{"formula": "H2O2/Si(111):H, with each top-layer Si bonded to a single H", "case": "coverage 0.87 per nm², reacted: split into 2 × OH (on Si), 1 O-O bond opened", "xc": "rev-vdW-DF2//r2SCAN+rVV10", "remark": "not checked against measurements; other products may be lower", "energy of reactive adsorption from the gas phase, negative for exothermic adsorption [eV]": -4.02}
{"formula": "acetylacetone (enol) adsorbed on α-cristobalite SiO2(101) with 4.9 Si-CH3 per nm²", "case": "coverage 0.61 per nm², reacted: C6H11O2 (with CH3 from the surface, on Si), 1 O-H bond opened and 1 O-H bond formed", "xc": "HSE06-D3//r2SCAN+rVV10", "remark": "not checked against measurements; other products may be lower", "energy of reactive adsorption from the gas phase, negative for exothermic adsorption [eV]": -0.84}